{"compound": "Ni4Pt7", "space_group": "P-1", "method": "DFT (r2SCAN)", "bulk elastic modulus [GPa]": 228}